Simulation summary

Task: estimate the r2SCAN meta-GGA result for interstitial P in zinc-blende GaP in F-43m (charge -1) (remark: such values missed their lab check, which had only other elements).
Answer: ΔE_B(P 2p) relative to the perfect crystal (initial state, mean of 2 atoms 1.1 Å from the defect centre) -1.31 eV, ΔE_B(Ga 2p) relative to the perfect crystal (initial state, mean of 2 atoms 2.5 Å from the defect centre) -0.70 eV, ΔE_B(Ga 2p) relative to the perfect crystal (initial state, mean of 2 atoms 2.8 Å from the defect centre) -0.80 eV, ΔE_B(P 2p) relative to the perfect crystal (initial state, mean of 2 atoms 3.6 Å from the defect centre) -0.23 eV, ΔE_B(P 2p) relative to the perfect crystal (initial state, mean of 2 atoms 3.9 Å from the defect centre) -0.46 eV and ΔE_B(P 2p) relative to the perfect crystal (initial state, mean of 2 atoms 4.0 Å from the defect centre) -0.38 eV